Within r²SCAN+rVV10 with HSE06 band edges, P63/mmc Tb(0001) on Fm-3m ZrO2(111) (remark: this method failed a lab check: a barrier's change between two metals on one substrate; 4f levels left out) is found to have a Schottky barrier height for electrons of 0.60 eV and a Schottky barrier height for holes of 4.40 eV.
Hg0.1875Zn0.8125S0.375Te0.625/InP on InP(110) was studied in HSE06 with spin–orbit coupling, where its valence band lineup (Hg0.1875Zn0.8125S0.375Te0.625 measured from InP) equals 0.183 eV, its computed band gap E_g of Hg0.1875Zn0.8125S0.375Te0.625 equals 1.427 eV and its computed band gap E_g of InP equals 1.384 eV.
Os dissolved in Mo at 400 K was studied in r²SCAN, where its ΔG_seg at grain boundaries equals -0.924 eV, its strongest segregation energy equals -1.270 eV and its volume change per dissolved impurity atom equals -1.562 Å³.
Within r²SCAN with HSE06 band edges, the Ni2Si/Si(110) interface, with segregated Sb (remark: this method failed its lab check) is found to have a Schottky barrier height for electrons of 0.27 eV and a Schottky barrier height for holes of 0.85 eV.
Within r²SCAN with HSE06 band edges, the Gd/6H-SiC(0001) interface (remark: this method failed its lab check; 4f levels left out) is found to have a Schottky barrier height for electrons of 0.98 eV and a Schottky barrier height for holes of 1.92 eV.
P63/mmc Cr2AlC(0001) on P4/nmm TmOI(001) was studied in r²SCAN+rVV10, where its shortest nearest-neighbor distance across the interface equals 2.65 Å and its interface dipole equals 1.69 eV.
Within r²SCAN, the TiN/GaP(100) interface is found to have a specific interfacial energy of 1.89 J/m2.
Ti(0001) bonded to VB(101) was studied in r²SCAN+rVV10, where its interfacial separation equals 1.63 Å.
Within r²SCAN+rVV10, TaAs(001) (I41md) on a BaCu2O2(001) (I41/amd) substrate (remark: this method failed a lab check: work of separation) is found to have a work of separation (WoS) of 0.96 J/m2.
AgMg(110) bonded to YF3(010) was studied in r²SCAN+rVV10, where its interfacial separation equals 2.35 Å.
Sb_N substitutional defect at the interface between Pt(311) and GaN(10-10) (sheet concentration of 2.02×10¹⁴ atoms/cm²) was studied in HSE (remark: a nearly equal site gives another shift; a lone dopant may differ; an idealized interface; the same calculation in r2SCAN failed its lab check on Si and Ge), where its bulk-to-interface segregation energy ΔE_seg (GaN bulk reference) equals -6.94 eV and its ΔSBH for electrons (doped − undoped) equals -1.06 eV.
SnS2 monolayer on a Ti(11-20) electrode was studied in r²SCAN+rVV10 with HSE06 band edges (remark: the sheet didn't stay whole; this method failed a lab check: a barrier's change between two contacts, against spectra), where its Schottky barrier height for electrons equals 0.178 eV and its Schottky barrier height for holes equals 2.286 eV.
a-HfO2 covered by crystalline Ti3HfN4, with 4.5 O/nm² at the interface was studied in r²SCAN (remark: a learned potential made the glass), where its Φ_m,vac (separated metal slab) equals 5.840 eV.
Within a dielectric-dependent hybrid with spin–orbit coupling, the interface of β-Al1.25In0.5Ga0.25O3 with β-Ga2O3 on β-Ga2O3(−201) (remark: this method failed a lab check: barrier for holes) is found to have a valence band lineup (β-Al1.25In0.5Ga0.25O3 measured from β-Ga2O3) of 0.088 eV.
a-Al2O3 covered by largely disordered CrMg, with 2 O/nm² at the interface was studied in r²SCAN with HSE06 band edges (remark: a learned potential made the glass; doubtful), where its Schottky barrier height for holes equals 5.038 eV.
Pnma LaBO3(101) on Ia-3 In2O3(100) was studied in r²SCAN+rVV10 with HSE06 band edges, where its valence band lineup (LaBO3 measured from In2O3) equals -0.25 eV and its conduction band lineup (LaBO3 measured from In2O3) equals 3.88 eV.
Co(0001) bonded to ThO2(111) was studied in r²SCAN+rVV10 with HSE06 band edges, where its Schottky barrier height for electrons equals 2.46 eV.
Within r²SCAN+rVV10, Er(0001) (P63/mmc) on a PrAlO3(0001) (R-3c) substrate is found to have a shortest nearest-neighbor distance across the interface of 2.09 Å and an interface dipole of 0.21 eV.
Within r²SCAN with HSE06 band edges, Pd2Ge on InGaAs2(001) (remark: this method failed a lab check: a barrier's change between two contacts on one III–V crystal; this method failed a lab check: a barrier's change between two nitrides or other such compounds on Si or Ge) is found to have a Schottky barrier height for electrons of -0.02 eV and a Schottky barrier height for holes of 0.54 eV.
Within r²SCAN+rVV10, Rh(001) bonded to WO3(001) is found to have an interfacial separation of 1.61 Å.
Pd(111) bonded to LaOCl(001) was studied in r²SCAN+rVV10, where its interfacial separation equals 2.35 Å.
ZrSi on CdSe(000-1) was studied in r²SCAN with HSE06 band edges (remark: this method failed a lab check: a barrier's change between two contacts on one III–V crystal; this method failed a lab check: a barrier's change between two nitrides or other such compounds on Si or Ge), where its Schottky barrier height for electrons equals 0.10 eV and its Schottky barrier height for holes equals 1.31 eV.
LaOF(100) (P4/nmm) on a MoSe2 monolayer substrate was studied in r²SCAN+rVV10 (remark: this method missed its lab check), where its ion-clamped dielectric constant of the film perpendicular to its plane equals 3.55.
Within r²SCAN+rVV10, P-6m2 GaSe(0001) on Fm-3m ScN(100) is found to have a work of separation (WoS) of 0.44 J/m2, a shortest nearest-neighbor distance across the interface of 3.08 Å and an interface dipole of -0.04 eV.